{"compound": "Ru3Rh", "space_group": "Cmcm", "method": "DFT (PBE)", "theoretical E_gap [eV]": 0.00}
{"compound": "FeCoNi", "space_group": "Imm2", "system": "(010) surface, 7.0 Å film", "method": "DFT-LDA", "vacuum work function [eV]": 5.09}
{"compound": "MgHfN2", "space_group": "I-42d", "system": "(110) surface, 6.9 Å film", "method": "DFT (PBE)", "electron affinity χ [eV]": 2.69}
{"compound": "Ti2MnFe9N3", "space_group": "P-3m1", "method": "DFT-LDA", "net magnetic moment μ [μB per atom]": 0.43}